Simulation summary

Formula, Symmetry, experimental value, Functional, Formation energy [eV per atom]
B2 KCl, No. 221, KCl (Fm-3m): formation enthalpy -436.5 kJ/mol (298 K), PBE, -1.90
MgCdZn6O8, No. 6, -, r2SCAN, -1.74
InGaAlAs3, No. 6, -, PBEsol, -0.30
TaNb3Si4C8, I-4m2, -, PBEsol, 0.23